Simulation summary

Compound & Symmetry & System & Functional & Result \\
\hline
dolomite-type SrSn(BO₃)₂ & R3̄ & - & r²SCAN+rVV10 & shear modulus 53 GPa; Young's modulus 140 GPa \\
Ti₁₆Ge₅N₁₂ & R3m & (0001) surface plane & r²SCAN & adsorption energy of whole H2O in r2SCAN -0.10 eV \\
Cs3C14 & C2/m & - & r²SCAN+rVV10 & formation energy -0.05 eV per atom \\
LiCuGa₂O₄ & Pc & (010) surface plane & r²SCAN & ionization potential 4.67 eV \\
half-Heusler HfCoSb & F-43m & interstitial H & r²SCAN & binding energy of one added H atom -1.30 eV; volume that one added H atom takes up 4.0 Å³; change of the cell's net moment with one H atom added 0.99 μB \\
Ba₂Ca(O₂)₃ & C2/c & - & HSE & computed band gap 3.88 eV \\
NbPdTe4 & P4/mcc & - & r²SCAN+rVV10 & bulk modulus 79 GPa \\
NaSiNS & Pca2₁ & - & r²SCAN & density 2.62 g/cm³; energy above competing phases 41 meV/atom; cohesive energy 4.61 eV/atom \\
Y₄Bi₄AuRhSn₆O₂₈ & P1 & - & r²SCANh & volume 13.0 Å³ per atom \\
Ga2Ti2O7 & C2/c & (021) surface & r²SCAN & ionization potential 7.98 eV \\
MgZnSe4 & P21/c & (100) surface & r²SCAN & surface energy 0.33 J/m² \\
PtAu₂ & P3̄m1 & - & r²SCAN & formation energy 0.01 eV per atom \\
Pt₃GeO₈ & C2/m & - & r²SCAN & computed least direct gap 0.98 eV \\
C54 TiGe2 & Fddd & - & GGA-PBEsol & formation energy -0.52 eV per atom \\
Ta4P & I422 & - & r²SCAN & net magnetic moment 0.00 μB per atom \\
Fe10GaB3 & Fm-3m & interstitial H & r²SCAN & binding energy of one added H atom -0.15 eV; volume that one added H atom takes up 2.5 Å³; change of the cell's net moment with one H atom added 0.52 μB; net moment lost on adding one H atom -0.52 μB \\